DFT results

Task: estimate the HSE06 hybrid DFT result for titanium on the hafnium site (Ti$_\text{Hf}$) in ferroelectric orthorhombic hafnium dioxide (charge -2, spin 1, about C1 symmetry, nucleus: Hf with 7 O at 2.06 to 2.28 Å, 3.51 Å from the atom with the most spin) (remark: the electron may be partly the host's own).
Answer: net spin on the atom (in its Voronoi cell) 0.003 electrons and net d spin on the atom (in its PAW sphere) 0.002 electrons